DFT results

| formula | system | method | remark | result |
|---|---|---|---|---|
| isolated neutral Ca–Zn atom pair | lowest-lying state found, unrestricted orbitals | scalar-relativistic ωB97M-V | unlike r2SCAN's | net number of unpaired spins (0.3 Å apart) 0.00; net number of unpaired spins (2.4 Å apart) 0.00 |
| isolated neutral Ca–Sr atom pair | lowest-lying state found, unrestricted orbitals | scalar-relativistic ωB97M-V | unlike r2SCAN's | net number of unpaired spins (0.9 Å apart) 2; net number of unpaired spins (1.2 Å apart) 2 |
| isolated neutral V–Rb atom pair | lowest-lying state found, unrestricted orbitals | scalar-relativistic LDA | unlike r2SCAN's | net number of unpaired spins (2 Å apart) 4; net number of unpaired spins (2.2 Å apart) 4; net number of unpaired spins (2.4 Å apart) 4 |
| isolated neutral Mn–Cd atom pair | lowest-lying state found, unrestricted orbitals | scalar-relativistic LDA | unlike r2SCAN's | net number of unpaired spins (0.7 Å apart) 1; net number of unpaired spins (0.8 Å apart) 1; net number of unpaired spins (0.9 Å apart) 1; net number of unpaired spins (1.3 Å apart) 3; net number of unpaired spins (1.5 Å apart) 3; net number of unpaired spins (1.6 Å apart) 3 |
| isolated neutral Li–Nb atom pair | lowest-lying state found, unrestricted orbitals | scalar-relativistic ωB97M-V | unlike r2SCAN's | net number of unpaired spins (0.5 Å apart) 0.00; net number of unpaired spins (1.3 Å apart) 0.00; net number of unpaired spins (1.4 Å apart) 0.00; net number of unpaired spins (1.5 Å apart) 0.00; net number of unpaired spins (1.6 Å apart) 0.00; net number of unpaired spins (1.8 Å apart) 4 |
| isolated neutral Rb–La atom pair | lowest-lying state found, unrestricted orbitals | scalar-relativistic ωB97M-V | unlike r2SCAN's | net number of unpaired spins (0.6 Å apart) 2; net number of unpaired spins (1.2 Å apart) 0.00; net number of unpaired spins (1.3 Å apart) 0.00; net number of unpaired spins (1.5 Å apart) 2; net number of unpaired spins (1.6 Å apart) 2 |
| isolated neutral Co–Re atom pair | lowest-lying state found, unrestricted orbitals | scalar-relativistic Hartree-Fock | unlike r2SCAN's | net number of unpaired spins (1.2 Å apart) 0.00; net number of unpaired spins (1.5 Å apart) 2; net number of unpaired spins (1.6 Å apart) 6; net number of unpaired spins (2 Å apart) 8 |
| isolated neutral Pb–Bi atom pair | lowest-lying state found, unrestricted orbitals | scalar-relativistic r2SCAN | - | net number of unpaired spins (1.8 Å apart) 1; net number of unpaired spins (2 Å apart) 1; net number of unpaired spins (2.2 Å apart) 1; net number of unpaired spins (2.4 Å apart) 1; net number of unpaired spins (2.6 Å apart) 1 |
| an isolated pair of neutral I and Hg atoms | lowest electronic state found, spin-unrestricted | scalar-relativistic r2SCAN | - | net number of unpaired spins (0.4 Å apart) 3; net number of unpaired spins (0.45 Å apart) 3; net number of unpaired spins (0.5 Å apart) 3; net number of unpaired spins (0.6 Å apart) 3; net number of unpaired spins (0.7 Å apart) 3; net number of unpaired spins (0.8 Å apart) 3 |
| isolated neutral Si–Sr atom pair | lowest-lying state found, unrestricted orbitals | scalar-relativistic ωB97M-V | unlike r2SCAN's | net number of unpaired spins (0.7 Å apart) 0.00 |
| an isolated pair of neutral Cr and Lu atoms | lowest electronic state found, spin-unrestricted | scalar-relativistic r2SCAN | - | net number of unpaired spins (1.3 Å apart) 1; net number of unpaired spins (1.4 Å apart) 1; net number of unpaired spins (1.5 Å apart) 3; net number of unpaired spins (1.6 Å apart) 3; net number of unpaired spins (1.8 Å apart) 3 |
| isolated neutral Rh–Au atom pair | lowest-lying state found, unrestricted orbitals | scalar-relativistic CCSD(T) | unlike r2SCAN's | net number of unpaired spins (1.6 Å apart) 0.00 |
| isolated neutral Nb–Hg atom pair | lowest-lying state found, unrestricted orbitals | scalar-relativistic MP2 | unlike r2SCAN's | net number of unpaired spins (0.9 Å apart) 1 |
| isolated neutral Pd–Cd atom pair | lowest-lying state found, unrestricted orbitals | scalar-relativistic r2SCAN | - | net number of unpaired spins (0.9 Å apart) 0.00; net number of unpaired spins (1 Å apart) 4; net number of unpaired spins (1.2 Å apart) 2; net number of unpaired spins (1.3 Å apart) 0.00; net number of unpaired spins (1.4 Å apart) 0.00; net number of unpaired spins (1.5 Å apart) 0.00 |
| isolated neutral B–Co atom pair | lowest-lying state found, unrestricted orbitals | scalar-relativistic MP2 | unlike r2SCAN's | net number of unpaired spins (0.2 Å apart) 0.00; net number of unpaired spins (0.4 Å apart) 0.00; net number of unpaired spins (0.45 Å apart) 0.00; net number of unpaired spins (0.5 Å apart) 0.00; net number of unpaired spins (0.6 Å apart) 0.00; net number of unpaired spins (1.3 Å apart) 0.00 |
| isolated neutral Rh–Os atom pair | lowest-lying state found, unrestricted orbitals | scalar-relativistic r2SCAN | - | net number of unpaired spins (1.1 Å apart) 1; net number of unpaired spins (1.2 Å apart) 1; net number of unpaired spins (1.3 Å apart) 1; net number of unpaired spins (1.4 Å apart) 1; net number of unpaired spins (1.5 Å apart) 1; net number of unpaired spins (1.6 Å apart) 1 |
| an isolated pair of neutral Ti and V atoms | lowest electronic state found, spin-unrestricted | scalar-relativistic r2SCAN | spin-contaminated, so the true ground state's may differ | net number of unpaired spins (1.4 Å apart) 1 |
| isolated neutral Li–Be atom pair | lowest-lying state found, unrestricted orbitals | scalar-relativistic PBE0 | unlike r2SCAN's | net number of unpaired spins (0.1 Å apart) 1; net number of unpaired spins (0.25 Å apart) 1; net number of unpaired spins (1.2 Å apart) 1 |
| isolated neutral Te–W atom pair | lowest-lying state found, unrestricted orbitals | scalar-relativistic r2SCAN | - | net number of unpaired spins (2.2 Å apart) 4; net number of unpaired spins (2.4 Å apart) 4 |
| Mn–Mn pair (neutral atoms, isolated) | lowest-lying state found, unrestricted orbitals | scalar-relativistic ωB97M-V | unlike r2SCAN's | net number of unpaired spins (2.2 Å apart) 0.00 |
| an isolated pair of neutral Hf and Au atoms | lowest electronic state found, spin-unrestricted | scalar-relativistic r2SCAN | - | net number of unpaired spins (0.45 Å apart) 3; net number of unpaired spins (0.5 Å apart) 1; net number of unpaired spins (0.6 Å apart) 1; net number of unpaired spins (0.7 Å apart) 1; net number of unpaired spins (0.8 Å apart) 3; net number of unpaired spins (0.9 Å apart) 3 |
| a free neutral Nb atom | lowest spin-unrestricted state found | scalar-relativistic r2SCAN | - | net number of unpaired spins 5; highest occupied orbital energy -3.62 eV |
| isolated neutral N–Al atom pair | lowest-lying state found, unrestricted orbitals | scalar-relativistic r2SCAN | - | net number of unpaired spins (0.07 Å apart) 2; net number of unpaired spins (0.1 Å apart) 2; net number of unpaired spins (0.15 Å apart) 0.00; net number of unpaired spins (0.2 Å apart) 0.00; net number of unpaired spins (0.25 Å apart) 0.00; net number of unpaired spins (0.3 Å apart) 0.00 |
| an isolated pair of neutral O and Mn atoms | lowest electronic state found, spin-unrestricted | scalar-relativistic r2SCAN | - | net number of unpaired spins (0.9 Å apart) 1; net number of unpaired spins (1 Å apart) 1; net number of unpaired spins (1.1 Å apart) 1; net number of unpaired spins (1.2 Å apart) 5; net number of unpaired spins (1.3 Å apart) 5; net number of unpaired spins (1.4 Å apart) 5 |